Calculations on the gas-phase protolysis GeCl4 + CH3SH → GeCl3SCH3 + HCl with ωB97M-V//ωB97X-D3(BJ) yield a ΔH_rxn at 298 K of 7.3 kJ mol⁻¹, a molar Gibbs energy change on reaction at 100 °C and a pressure of 1 bar of 9.0 kJ mol⁻¹, a molar Gibbs energy change on reaction at 200 °C and a pressure of 1 bar of 9.8 kJ mol⁻¹, a molar Gibbs energy change on reaction at 300 °C and a pressure of 1 bar of 10.5 kJ mol⁻¹ and a molar Gibbs energy change on reaction at 400 °C and a pressure of 1 bar of 11.2 kJ mol⁻¹. With PW6B95-D3(BJ)//ωB97X-D3(BJ), we obtain for the gas-phase ligand swap Hf(N(CH3)2)4 + SiCl4 → Hf(N(CH3)2)3Cl + SiCl3N(CH3)2 (remark: not checked against measurements) a ΔH_rxn at 298 K of -108.7 kJ mol⁻¹. Calculations on the gas-phase ligand exchange NbH3Cp2 + SiH2Cl2 → NbH2Cp2Cl + SiH3Cl with PW6B95-D3(BJ)//ωB97X-D3(BJ) (remark: not checked against measurements) yield a ΔH_rxn at 298 K of 10.9 kJ mol⁻¹. Calculations on the gas-phase protolysis Ru(acac)2(CO)2 + HCl → Ru(acac)Cl(CO)2 + Hacac (Hacac: acetylacetone (enol), acac: acetylacetonate) with PW6B95-D3(BJ)//ωB97X-D3(BJ) (remark: the same calculation in ωB97M-V missed its lab check on transition metals' reaction enthalpies) yield a ΔH_rxn at 298 K of 57.3 kJ mol⁻¹. Calculations on the gas-phase protolysis SiH(N(CH3)2)3 + HBr → SiBr(N(CH3)2)3 + H2 with PBE0-D3(BJ)//ωB97X-D3(BJ) yield a ΔH_rxn at 298 K of -103.3 kJ mol⁻¹. With ωB97M-V//ωB97X-D3(BJ), we obtain for the gas-phase protolysis Ir(EtCp)(CO)2 + HCl → IrCl(CO)2 + EtCpH (EtCpH: 1-ethylcyclopentadiene) (remark: this method missed its lab check on transition metals' reaction enthalpies) a ΔH_rxn at 298 K of 107.4 kJ mol⁻¹, a molar Gibbs energy change on reaction at 100 °C and a pressure of 1 bar of 89.9 kJ mol⁻¹, a molar Gibbs energy change on reaction at 200 °C and a pressure of 1 bar of 85.1 kJ mol⁻¹, a molar Gibbs energy change on reaction at 300 °C and a pressure of 1 bar of 80.5 kJ mol⁻¹ and a molar Gibbs energy change on reaction at 400 °C and a pressure of 1 bar of 76.0 kJ mol⁻¹. Calculations on the ligand-exchange pathway from MoO2Cl2 + In(CH3)3 to MoO2(CH3)Cl + In(CH3)2Cl in the gas phase with PW6B95-D3(BJ)//ωB97X-D3(BJ) (remark: not checked against measurements) yield a ΔH_rxn at 298 K of -43.5 kJ mol⁻¹. Calculations on the oxidative addition Ir(CH2CHCH2)(CO)2(g) + CH4(g) → IrH(CH2CHCH2)(CH3)(CO)2(g) with PW6B95-D3(BJ)//ωB97X-D3(BJ) (remark: the same calculation in ωB97M-V missed its lab check on transition metals' reaction enthalpies) yield a ΔH_rxn at 298 K of 60.0 kJ mol⁻¹.